DFT results

Crystal; Symmetry; System; Functional; Calculated lowest direct bandgap [eV]
CuGa4AlTe8; P-42m; -; hybrid DFT (HSE06); 1.072
Ba3SrGe2Se8; Pm; -; B3LYP; 2.798
Sr2Se3; I41md; at 2 gigapascals; hybrid DFT (HSE06); 1.219
Li2YGaTe4; I-4; -; hybrid DFT (HSE06); 2.519